First-principles data

We ran HSE06 on r²SCAN geometries on Cl-doped anatase TiO2 (I41/amd) with 3.12% of the O sites substituted (1.8×10²¹ cm⁻³) (neutral dopants in periodic images, cell of undoped host at r2SCAN, Cs, no SOC) (remark: not checked against measurements) and found that its number of free electrons per dopant atom is 1 and its calculated intrinsic band gap of the host material is 3.605 eV. When substitutionally Zr-doped MgZnO2 (Pmc21, 6.25% of Mg sites, 1.3×10²¹ cm⁻³) (atomically ordered alloy, neutral dopants on a regular lattice, r2SCAN cell of the dopant-free crystal, SOC off) is calculated with TASK on r²SCAN geometries (remark: not checked against measurements), the number of free electrons per dopant atom is 2.